Calculated properties

HNa2SbZn in P21/m / DFT (r2SCAN) / energy of formation: -0.37 eV/atom